Compound; Space group; System; Theory; Result; experiment
SrCaAg2; Pmma; -; r²SCAN; "density ρ 4.87 g cm⁻³; signed distance to the hull of all other phases (positive above) 9 meV/atom; cohesive energy per atom 2.69 eV/atom; D(EF) 0.62 per eV per atom"; -
Fe7Sc(PO4)8; #1; -; r2SCAN+U; bulk modulus B 6 GPa; -
monoclinic SrAl2O4; -; -; an estimate of Ce³⁺'s light (r2SCAN+U ΔSCF and a learned potential's force constants, scaled to measurement); estimated photon energy of 5d → 4f emission from trivalent cerium 3.34 eV; -
ZnTiNb2O8; #15; -; HSE; computed band gap 4.51 eV; -
Y3Ga5; #62; -; r2SCAN+rVV10; "density ρ 6.13 g cm⁻³; signed distance to the hull of all other phases (positive above) 26 meV/atom; cohesive energy per atom 4.28 eV/atom; D(EF) 0.46 per eV per atom"; -
Rh2NbIn; #139; -; r2SCAN+rVV10; bulk modulus B 218 GPa; -
Ca2VO4Cl; #57; -; r²SCAN; computed smallest direct band-gap energy Eg,dir 3.85 eV; -
MnAl5; #167; (0001)-oriented surface; r²SCAN; E_surf 0.95 J m⁻²; -
Mg14ZrCd; #187; -; r²SCAN; "equilibrium crystal shape (ECS) elongation 1; flatness of the equilibrium crystal shape 1.1; dominant facet family's share of the equilibrium crystal shape (ECS) area 43 %; Wulff-shape surface energy Σγ_hkl A_hkl/ΣA_hkl 0.78 J m⁻²; formation energy of a 5 nm nanoparticle 0.139 eV/atom; equilibrium crystal shape (ECS) sphericity Ψ 0.94"; -
KIn2Sb2; #12; -; r2SCAN+rVV10; enthalpy of formation -0.34 eV/atom; -
BeGeSb2; #122; -; r2SCAN+rVV10; "equilibrium crystal shape (ECS) elongation 1.01; flatness of the equilibrium crystal shape 1; Wulff-shape surface energy Σγ_hkl A_hkl/ΣA_hkl 0.88 J m⁻²; formation energy of a 5 nm nanoparticle 0.185 eV/atom; equilibrium crystal shape (ECS) sphericity Ψ 0.97"; -
wurtzite-stannite Cu2CdSiSe4; -; iron interstitial; r2SCAN, against HSE06's band edges; "donor ionization energy 0.15 eV; deepest defect level measured from the nearest band edge 0.36 eV"; -
Ni31Ir; I4/mmm; -; r²SCAN; "rigidity modulus 110 GPa; Young's modulus 283 GPa"; -
Ba3Al2Ge3; #63; -; r²SCAN; "rigidity modulus 22 GPa; Young's modulus 54 GPa"; -
wurtzite InP; P63mc; -; r2SCAN+rVV10; "density ρ 4.75 g cm⁻³; signed distance to the hull of all other phases (positive above) -247 meV/atom; cohesive energy per atom 3.44 eV/atom"; InP (F-43m): density = 4.79 g/cm³ (theoretical density), cohesive energy = 630 kJ/mol (heats of formation)
Ta18WGe11; #5; (11-1)-oriented surface; r²SCAN; E_surf 1.92 J m⁻²; -
Y11Ge10; I4/mmm; -; r²SCAN; bulk modulus B 78 GPa; -
Zn2Ti3O8; P63mc; interstitial Be; the study of a defect (r2SCAN, against HSE06's band edges, with one trapped carrier's self-interaction removed); "E_form (mid-gap Fermi level, growth conditions favoring the defect) -2.26 eV; energy to form the interstitial from its elemental reservoir at a mid-gap Fermi level -4.92 eV"; -
PbS; #63; thallium interstitial; the study of a defect in HSE06 (with r2SCAN+rVV10's lattice and size correction); HSE06 ionization energy of the deepest defect level, measured from the nearer band edge 0.69 eV; -
AgAl3As2Te2; #5; -; r2SCAN+rVV10; net spin moment 0.00 Bohr magnetons per atom; -
NaAu4Cd2; #139; (101)-oriented surface; r²SCAN; workfunction 3.75 eV; -
Ba3Ti3O8; P-1; (100) surface; r2SCAN+U; energy of adsorption of CO at a metal or metalloid ion site -1.80 eV; -
Sr3TcO6; #14; -; r²SCAN; enthalpy of formation -2.58 eV/atom; -
LaAuSb2; #129; -; r²SCAN; "rigidity modulus 29 GPa; Young's modulus 77 GPa"; -